SevenNet-l3i5 (machine-learned potential) gives h-gallium monotelluride (remark: doubtful: it includes the strain energy of another functional's geometry) a formation energy of -0.35 eV per atom. As measured, GaTe (C2/m) has a formation enthalpy of -78 kJ/mol (298 K, calorimetry).